r2SCAN+rVV10 predicts that TiV2Se3 (P63/mmc) has a calculated band-gap energy of 0.2 eV.
HSE gives ZrSe3 (P2_1/m) a calculated band-gap energy of 1.0 eV. Experimentally, ZrSe3 (P21/m) has an optical gap of 1.2 eV (ZrSe3 type, optical absorption).
r2SCANh predicts that NaBO2 (I-42d) has a calculated band-gap energy of 8.0 eV.
HSE predicts that ScBe4C2N (R3m) has a calculated band-gap energy of 0.8 eV.
HSE predicts that La2O3 (Pbcn) has a calculated band-gap energy of 5.4 eV. In the lab, La2O3 (hexagonal, P-3m1) shows a band gap of 5.8 eV.
r2SCAN+U gives Cs4Cu5ZnHf2F24 (C2/m) a calculated band-gap energy of 3.1 eV.
HSE predicts that Pa2GeTe (R-3m) has a calculated band-gap energy of 0.0 eV.
r2SCAN+rVV10 gives Mo2Mn3Si (P6_3/mmc) a calculated band-gap energy of 0.0 eV.